C₁₀H₂₂Cl₂CuN₂O₈S₂ [P1̄] | r2SCAN+rVV10 | quadrupole coupling size (Cu) 16.7 MHz | highest NQR line (Cu) 8.37 MHz | field gradient Vzz (S) -17.6 ×10²¹ V/m² | field gradient's asymmetry (S) 0.83 | quadrupole coupling size (S) 29.6 MHz | highest NQR line (S) 16.4 MHz